YGe0.733Si0.267 (Cmcm), random alloy; r2SCAN meta-GGA; mixing energy per atom (ΔE_mix): 3.3 meV atom⁻¹; regular-solution coefficient of the mixing energy: 0.034 eV per shared site; theoretical density: 5.54 g/cc; excess volume relative to Vegard's law: -0.1 %
LaCu₀.₂₅Pt₀.₇₅Ge₂ (Cmcm, orthorhombic), random solid solution; r2SCAN meta-GGA; mixing energy per atom (ΔE_mix): 3.8 meV atom⁻¹; regular-solution coefficient of the mixing energy: 0.081 eV per shared site; theoretical density: 8.85 g/cc; excess volume relative to Vegard's law: 0.1 %
Ca(V₀.₂₅Cr₀.₇₅)₂O₄ (P2₁/c, monoclinic), random solid solution; r²SCAN+U; mixing energy per atom (ΔE_mix): 1.4 meV atom⁻¹; regular-solution coefficient of the mixing energy: 0.026 eV per shared site; theoretical density: 4.76 g/cc; excess volume relative to Vegard's law: 0.0 %
BaₓCa₁₋ₓO (x = 0.754) (Fm-3m, No. 225), random alloy; r2SCAN meta-GGA; mixing energy per atom (ΔE_mix): 69.3 meV atom⁻¹; regular-solution coefficient of the mixing energy: 0.747 eV per shared site; theoretical density: 5.51 g/cc; excess volume relative to Vegard's law: 1.3 %
Nb₀.₂₂₂Ta₀.₇₇₈S₃ (P2₁/m, monoclinic), random solid solution; r²SCAN+rVV10; mixing energy per atom (ΔE_mix): -0.3 meV atom⁻¹; regular-solution coefficient of the mixing energy: -0.007 eV per shared site; theoretical density: 5.70 g/cc; excess volume relative to Vegard's law: 0.0 %
Hg₀.₈₆₇Ru₀.₁₃₃S (F-43m, cubic), random solid solution; r²SCAN+rVV10; mixing energy per atom (ΔE_mix): 70.6 meV atom⁻¹; regular-solution coefficient of the mixing energy: 1.222 eV per shared site; theoretical density: 7.46 g/cc; excess volume relative to Vegard's law: 0.3 %
LaTi0.5Pd0.5O3 (Pnma), random alloy; r²SCAN+U; mixing energy per atom (ΔE_mix): -112.8 meV atom⁻¹; regular-solution coefficient of the mixing energy: -2.256 eV per shared site; net spin magnetization: 0.00 μ_B/atom; theoretical density: 6.65 g/cc; excess volume relative to Vegard's law: 2.8 %
Cu₀.₅Ag₀.₅AlTe₂ (I-42d, tetragonal), random solid solution; r²SCAN+rVV10; mixing energy per atom (ΔE_mix): 5.7 meV atom⁻¹; regular-solution coefficient of the mixing energy: 0.092 eV per shared site; theoretical density: 5.34 g/cc; excess volume relative to Vegard's law: -0.1 %
Ti0.25Zr0.75Si2 (Cmcm), random alloy; r2SCAN meta-GGA; mixing energy per atom (ΔE_mix): 20.1 meV atom⁻¹; regular-solution coefficient of the mixing energy: 0.322 eV per shared site; theoretical density: 4.68 g/cc; excess volume relative to Vegard's law: 0.5 %
Ta₂Ni₀.₅Si₀.₅ (I4/mcm, tetragonal), random solid solution; r2SCAN meta-GGA; mixing energy per atom (ΔE_mix): -33.8 meV atom⁻¹; regular-solution coefficient of the mixing energy: -0.406 eV per shared site; theoretical density: 14.24 g/cc; excess volume relative to Vegard's law: 0.1 %
Cu₂ZnGe₀.₅Sn₀.₅S₄ (I-42m, tetragonal), random solid solution; r2SCAN meta-GGA; mixing energy per atom (ΔE_mix): 2.4 meV atom⁻¹; regular-solution coefficient of the mixing energy: 0.077 eV per shared site; theoretical density: 4.51 g/cc; excess volume relative to Vegard's law: 0.0 %
Sc0.25In0.75NbO4 (P2/c), random alloy; r2SCAN meta-GGA; mixing energy per atom (ΔE_mix): 1.9 meV atom⁻¹; regular-solution coefficient of the mixing energy: 0.060 eV per shared site; theoretical density: 5.87 g/cc; excess volume relative to Vegard's law: 0.0 %
LaTi₀.₇₅Ga₀.₂₅O₃ (Pnma, orthorhombic), random solid solution; r²SCAN+U; mixing energy per atom (ΔE_mix): 4.9 meV atom⁻¹; regular-solution coefficient of the mixing energy: 0.131 eV per shared site; net spin magnetization: 0.00 μ_B/atom; theoretical density: 6.41 g/cc; excess volume relative to Vegard's law: 0.2 %
Cu2Cd0.625Zn0.375GeS4 (Pmn21), random alloy; r2SCAN meta-GGA; mixing energy per atom (ΔE_mix): 3.3 meV atom⁻¹; regular-solution coefficient of the mixing energy: 0.113 eV per shared site; theoretical density: 4.54 g/cc; excess volume relative to Vegard's law: 0.0 %
BN₀.₉₆₉P₀.₀₃₁ (F-43m, cubic), random solid solution; r2SCAN meta-GGA; mixing energy per atom (ΔE_mix): 79.6 meV atom⁻¹; regular-solution coefficient of the mixing energy: 5.335 eV per shared site; theoretical density: 3.48 g/cc; excess volume relative to Vegard's law: 0.4 %
Nb₀.₇₅Mn₀.₂₅B₂ (P6/mmm, hexagonal), random solid solution; r2SCAN meta-GGA; mixing energy per atom (ΔE_mix): 5.4 meV atom⁻¹; regular-solution coefficient of the mixing energy: 0.087 eV per shared site; theoretical density: 6.40 g/cc; excess volume relative to Vegard's law: 2.2 %